DFT results

K2NH5 in No. 8 was studied in DFT-PBEsol, where its average distance from K to its 10 nearest neighbors equals 2.849 Å.